DFT results

| Crystal | Space group | Case | Theory | Calculated smallest direct gap [eV] |
|---|---|---|---|---|
| SiHF3 | Cmc21 | at 6 GPa | HSE06+D3 | 10.20 |